| compound | space group | case | method | remark | result |
|---|---|---|---|---|---|
| rutile TiO₂ | - | Hᵢ, defect charge of +1 | r²SCAN | such values missed their lab check | initial-state O 1s binding-energy shift from the perfect crystal (one atom 1.0 Å from the defect's centre) 0.74 eV; initial-state O 1s binding-energy shift from the perfect crystal (one atom 2.0 Å from the defect's centre) -0.04 eV; initial-state O 1s binding-energy shift from the perfect crystal (mean over 2 atoms 2.2 Å from the defect's centre) -0.04 eV; initial-state O 1s binding-energy shift from the perfect crystal (mean over 2 atoms 2.4 Å from the defect's centre) -0.04 eV; initial-state O 1s binding-energy shift from the perfect crystal (one atom 2.9 Å from the defect's centre) -0.03 eV; initial-state O 1s binding-energy shift from the perfect crystal (mean over 2 atoms 3.2 Å from the defect's centre) -0.02 eV |
| an isolated pair of neutral Rb and Ta atoms | - | lowest electronic state found, the interaction energy over the bare nuclei's repulsion | scalar-relativistic r2SCAN | not checked against measurements | screening function (0.8 Å apart) 0.0116; screening function (0.9 Å apart) 0.00812; screening function (1 Å apart) 0.00576 |
| reaction Ru(C6H6)(chd)(g) + 16 Al(CH3)2Cl(g) → RuAl2(s) + 6 AlH(CH3)2(g) + 8 Al(CH3)Cl2(g) + 2 C6H6(g) + C2H2(g) + 10 CH3(g) | - | chd: 1,3-cyclohexadiene | RPBE//rev-vdW-DF2 | this method missed its lab check, putting depositions too far uphill | electronic reaction energy 20.38 eV; reaction free energy with each gas at 1 bar (200 °C) 12.46 eV; reaction free energy with each gas at 1 bar (300 °C) 11.16 eV; reaction free energy with each gas at 1 bar (400 °C) 9.85 eV |
| thermal atomic layer deposition of Mo on Mo(110) from MoCl₅ and NH₃, with MoCl₅ dosed first | - | doses: 10 Pa for 2 s then 100 Pa for 10 s, with 5 s purges | a mean-field microkinetic model on rev-vdW-DF2 (worse than guessing on published processes) | this model missed its lab check; no growth of Mo, with solid MoCl2 favoured; that may be false, as this functional puts deposition too far uphill | net Mo growth per cycle (100 °C) 0.00 atoms/nm²; net Mo growth per cycle (200 °C) 0.00 atoms/nm² |
| H-terminated Si(100)-(2×1) (one H per dimer atom) | - | band of the skeletal bend at N bonded to two C and Hf (mixed with the skeletal bend at Hf bonded to three N and Si; the higher in wavenumber of 2 such; 2 modes per cell) at the reacting site after the step Si-H* + Hf(NEtMe)4 → Si-Hf(NEtMe)3* + HNEtMe, computational cell 1.2 nm² in area | r2SCAN+rVV10 | not checked against measurements; this method's intensities are noisy on Si and Ge, and weak ones by twofold or more; the product may have lower forms | infrared intensity (per cell, field normal to the surface) 9.6 km/mol |
| amorphous indium zinc oxide with an atomic In:Zn ratio of 2:1 | - | In atom (neighbours O at 2.04, 2.18, 2.24 and 2.30 Å; H at 1.81 Å; nearest metal In at 3.31 Å; 1.81 Å from the defect) at an O vacancy holding one H (charge +1; as H on metal; the missing O was bonded to 3 In; nearest metals In at 1.8 Å, In at 2.1 Å, In at 3.5 Å, In at 3.6 Å and In at 3.6 Å) | r2SCAN ΔSCF | not checked against measurements; a learned potential made the glass; includes a lasting rearrangement of the glass; without the cell's charged background, about 0.2 eV higher per unit of positive charge | core-level In 3d binding-energy shift (relative to its element's mean in the defect-free film) -0.01 eV |
| gas-phase dissociative ionization e⁻ + MeOH → CH3⁺ + OH + 2 e⁻ | - | parent molecule: methanol | r2SCAN-D4//ωB97X-D3(BJ) | - | thermochemical threshold energy at 0 K 13.76 eV |
| NbC | Fm3̄m | interstitial cobalt (Coᵢ) diffusion | r²SCAN | - | Bader charge of Co (in the lowest state) 0.13 e; magnetic moment of Co (in the lowest state) 0.0 μB; relaxation volume (in the lowest state) 14.2 Å³; shortest Co-C distance (in the lowest state) 1.93 Å; shortest Co-Nb distance (in the lowest state) 2.27 Å |
| complex of one oxygen vacancy and one added fluorine atom near the boundary between an amorphous Al₂O₃ film and bixbyite-phase In₂O₃(001) | - | 0.1 angstroms inside the Al₂O₃ (amorphous) from interface 1 | HSE06 | one site in one model; a nearby site is lower; a lower state of another sort isn't counted; a lower structure may be missing; not checked against measurements | binding energy (positive if bound) relative to interstitial F 5.2 Å into the amorphous Al2O3 (Fermi level at the VBM of bixbyite In2O3) 0.40 eV; binding energy (positive if bound) relative to interstitial F 5.2 Å into the amorphous Al2O3 (Fermi level at mid-gap of bixbyite In2O3) 1.75 eV; binding energy (positive if bound) relative to interstitial F 5.2 Å into the amorphous Al2O3 (Fermi level at the CBM of bixbyite In2O3) 1.75 eV |
| hcp Ru (101̄2)[12̄10] symmetrical tilt grain boundary containing Ti | - | solute in place of Ru, solute density per area 1.46 nm⁻² | LAK + Landauer transport | the same calculation in r2SCAN missed its lab check on pure metals' clean boundaries; may not be converged | specific resistance added to the clean boundary's 0.017 fΩ m²; specific resistance 0.567 fΩ m²; mean electron reflection probability 49.8 %; Landauer conductance per area 0.8785 ×10¹⁵ S/m² |
| F_O defect in a-In-Ga-Zn-O with a cation ratio of In:Ga:Zn = 2:1:1 | - | O site originally coordinated by two Ga (1.83, 1.84 Å) and one Zn (2.03 Å), Fermi level at the CBM, referenced to ½F₂ and ½O₂ | HSE06 | a learned potential made the glass; not checked against measurements; one site in one model; includes a lasting rearrangement of the glass | formation energy (charge -1) 0.80 eV |
| amorphous mixed oxide of indium, gallium and zinc in the atomic proportions 5:1:6 | - | O atom (bonded to 1 In and 3 Zn; 3.01 Å from the defect) at an O vacancy holding one H (charge -1; as H on metal; the missing O was bonded to 1 In, 1 Ga and 1 Zn; nearest metals Ga at 1.6 Å, In at 2.2 Å, Zn at 2.9 Å, In at 3.3 Å and In at 3.5 Å) | r²SCAN | such values missed their lab check; a learned potential made the glass; it may ionize in a larger cell; metals trap two of the electrons, and in HSE06 such forms are almost never as stable as charge +1 | quadrupole coupling C_Q of ¹⁷O 1.45 MHz; field-gradient asymmetry η 0.70 |
| cubic diamond (C) | - | Ni(C), μ_tot(q = -1) = 3 μB, μ_tot(q = -2) = 2 μB | r²SCAN | the carrier changes its orbital on the way; such barriers missed their lab check, and real ones can be far lower | Marcus capture barrier (electron capture at charge -1) 0.01 eV |
| decomposition of adsorbed Ta(CH₃O)₃(NH₂) to adsorbed Ta(CH₃O)₃(NH) and adsorbed H on the nitrogen-terminated (101̄1) face of ε-TaN | - | - | RPBE//rev-vdW-DF2 | a stray imaginary mode, so a lower structure may lie near | activation barrier from the adsorbed reactant 1.02 eV |
| aqueous cleavage of the Si-O bond of SiF2-O in the ring SiF2O(SiH2O)4 (a cluster model of SiO2) by HF with H3O⁺ | - | reactants plus 3 explicit H2O, preformed etchant complex conc. 1 M, associative mechanism | LC-ωPBE-D3(BJ)/SMD//B3LYP-D4 | this method missed its lab check | Gibbs energy barrier at 25 °C (largest rise from the reactants or any minimum reached first) 57.0 kJ/mol; log10 of the Eyring rate per bond in s⁻¹ (25 °C, 1 mol/L of preassociated etchant) 2.8 |
| CH₃-terminated α-cristobalite SiO₂(101) (4.9 Si-CH₃/nm²) | - | F atom (in F2N; bonded to N; one of 2 alike) of reacted NF3 (split into CH3F2N (with CH3 from the slab, with no bond to the surface) and F (on Si)), adsorbed at a surface density of 0.61 × 10¹⁴ per cm² | PBEsol ΔSCF on r2SCAN+rVV10 geometries | not checked against measurements; other products may be lower | core-level F 1s binding-energy shift (relative to F bonded to N in gaseous NF3) -2.80 eV |
| O-vacancy defect near the interface of an amorphous HfO₂ film on amorphous InGa₃Zn₂O₈ | - | 2.6 Å into the amorphous InGa3Zn2O8 from interface 2, total charge 0, reaction: the O vacancy + H2 → 2 H on its cations | RPBE | one path at one site in one model; the H2 is bound to the site; not checked against measurements | energy of the initial state relative to the neutral site alone and H2 in the gas 1.55 eV; energy of the transition state relative to the neutral site alone and H2 in the gas 1.99 eV; energy of the final state relative to the neutral site alone and H2 in the gas 0.99 eV |
| gaseous SiF3(OtBu) | - | name: (tert-butoxy)trifluorosilane | ωB97X-D3(BJ) | - | Hirshfeld charge on the Si atom 0.62 e; Hirshfeld charge on each F atom -0.19 e; Hirshfeld charge on the tert-butoxo ligand -0.06 e |
| gas-phase oxygen atom transfer (OAT) reaction of CuCl with N₂O forming CuOCl and N₂ | - | - | transition-state theory with Eckart tunneling on ωB97M-V//ωB97X-D3(BJ) | this method missed its lab check on rates; spin-contaminated; needs a change of spin, so may be far slower | log10 of the rate constant in cm³ molecule⁻¹ s⁻¹ (100 °C, singlet path, high-pressure limit) -25.4; log10 of the rate constant in cm³ molecule⁻¹ s⁻¹ (200 °C, singlet path, high-pressure limit) -22.6; log10 of the rate constant in cm³ molecule⁻¹ s⁻¹ (300 °C, singlet path, high-pressure limit) -20.7; log10 of the rate constant in cm³ molecule⁻¹ s⁻¹ (400 °C, singlet path, high-pressure limit) -19.3 |
| fcc Al | - | Mn(Al)-V(Al), most stable configuration on the diffusion path | r²SCAN | a rival form or path lies close; the same calculation in PBEsol missed its lab check | lowest principal value of the elastic dipole (positive if it expands the crystal) -4.7 eV; middle principal value of the elastic dipole (positive if it expands the crystal) -4.6 eV; highest principal value of the elastic dipole (positive if it expands the crystal) -4.6 eV |
| gaseous W(NH2)2 | - | name: diamidotungsten | binary-encounter-Bethe (BEB) theory on Hartree-Fock orbitals with an ωB97M-V threshold | not checked against measurements; Hartree-Fock's electronic state may differ from DFT's; a ground state's spin is unsure | electron-impact ionization rate coefficient (Maxwellian electrons, kT = 2 eV) 7.4e-16 m³/s; electron-impact ionization rate coefficient (Maxwellian electrons, kT = 3 eV) 4.3e-15 m³/s; electron-impact ionization rate coefficient (Maxwellian electrons, kT = 5 eV) 2.2e-14 m³/s; electron-impact ionization rate coefficient (Maxwellian electrons, kT = 10 eV) 9.2e-14 m³/s |
| diamond-cubic Ge | - | Sn(Ge), lowest-energy configuration for each charge state | HSE06 | - | change in formation energy at a hydrostatic volume change of -1.5% (charge 0) 74 meV; change in formation energy at a hydrostatic volume change of +1.5% (charge 0) -71 meV; change in formation energy at -2% biaxial strain in the (001) plane (charge 0) 129 meV; change in formation energy at +2% biaxial strain in the (001) plane (charge 0) -123 meV; change in formation energy at -1% strain under uniaxial stress along [110] (charge 0) 31 meV; change in formation energy at +1% strain under uniaxial stress along [110] (charge 0) -31 meV |
| amorphous In₂O₃ | - | O atom (neighbours In at 2.07 Å (which has 5 O), In at 2.08 Å (6 O), In at 2.10 Å (5 O); 2.94 Å from the defect) at an O vacancy (charge +2; the missing O was bonded to 3 In; nearest metals In at 2.4 Å, In at 2.6 Å, In at 2.8 Å, In at 3.8 Å and In at 3.9 Å), broadening width 1 eV, energies corrected to reproduce the experimental peak in ZnO | r2SCAN with a full core hole | not checked against measurements; a learned potential made the glass | peak cross-section of the O K-edge absorption (1st of 3 peaks) 0.86 Mb; peak cross-section of the O K-edge absorption (2nd of 3 peaks) 0.67 Mb; peak cross-section of the O K-edge absorption (3rd of 3 peaks) 0.64 Mb |
| Si₃₀C₁₀O₅₅H₃₀ model of organosilicate glass (SiCOH) with a methyl-to-silicon ratio of 1:3 | - | one Xe atom, in the limiting constriction of one cell, whose centre lies 1.43 Å from the nearest atom of the undistorted network, shortest contact 2.93 Å for Xe···H | r2SCAN+rVV10 | not checked against measurements; the glass is a bond-switching model; the top is approximate, as no saddle converged | barrier to permeation (highest point of the easiest path through the glass, relative to the free gas) 0.18 eV; barrier to diffusion (highest point of the easiest path through the glass, relative to the lowest site) 0.45 eV; zero-point correction to the barrier to permeation 0.01 eV |
| the gas-phase reaction Zn(vinyl)Cl → ZnHCl + C2H2 | - | - | ωB97M(2)//PBE0-D3(BJ) | not checked against measurements | reaction enthalpy at 298 K 158.4 kJ/mol |
| Zn,O-codoped wurtzite Al₀.₆₇Sc₀.₃₃N with 2.08% of the cation sites occupied by Zn and 2.08% of the anion sites by O | - | zero stress, one Al₃₁Sc₁₆ZnN₄₇O special quasirandom structure (SQS) | r²SCAN | not checked against measurements | lattice constant a 3.269 Å; lattice constant c 5.000 Å |
| hydroxylated rutile SnO2(110), with 4.7 terminal OH and 4.7 bridging OH per nm² | - | etch step *Sn + *OH + HCl(g) → *Sn-Cl + H2O(g) (HCl turning OH into H2O), 1.29 nm² cell | r2SCAN+rVV10 | not checked against measurements; sensitive to the slab's thickness | reaction energy (from the separated reactants to the separated products) -0.39 eV; reaction energy (from the separated reactants to the separated products, at the best site found) -0.39 eV |
| gaseous AlCl2(NMe2) | - | name: dichloro(dimethylamido)aluminium | r2SCAN-D4//ωB97X-D3(BJ) | not checked against measurements | adiabatic ionization energy 8.20 eV; adiabatic electron affinity 0.83 eV; anion vertical detachment energy 1.83 eV |
| LuIrSi | Pnma | r²SCAN meta-GGA geometry, axes labelled c, a, b from longest to shortest | r2SCAN + spin-orbit coupling | - | product ρλ of resistivity and mean free path (constant mean free path, along a) 49.9 ×10⁻¹⁶ Ω m²; product ρλ of resistivity and mean free path (constant mean free path, along b) 27.3 ×10⁻¹⁶ Ω m²; product ρλ of resistivity and mean free path (constant mean free path, along c) 32.9 ×10⁻¹⁶ Ω m²; product ρλ of resistivity and mean free path (constant mean free path, from the conductivity's mean over directions) 34.4 ×10⁻¹⁶ Ω m² |
| rutile-based superlattice of TiO₂ and SiO₂ layered parallel to the (110) plane | - | 1 and 1 cation planes in turn, stress-free, space group Pmm2, the ideal rutile cell's axes a ≤ b | r2SCAN+rVV10 | not checked against measurements; undoped rutile TiO2 comes out much too soft | mean polar displacement of Ti along a 0.000 Å; mean polar displacement of Ti along b 0.000 Å; mean polar displacement of Ti along c 0.047 Å |
| the gas-phase dissociation Al(PH3) → Al + PH3 | - | - | PBE0-D3(BJ)//ωB97X-D3(BJ) | not checked against measurements | bond dissociation energy at 0 K 0.45 eV |
| gas-phase reaction Zr(OMe)3(OEt) → Zr(OMe)2(OEt) + OMe | - | - | ωB97M(2)//PBE0-D3(BJ) | not checked against measurements | bond dissociation enthalpy at 298 K 467.4 kJ/mol |